Compound, Symmetry, Functional, Result
Ba2CaO3, P-3m1, r2SCAN meta-GGA, theoretical minimum vertical gap between the valence and conduction bands 2.83 eV
MgRu2O6, P-31m, r²SCAN and HSE06, static dielectric constant 28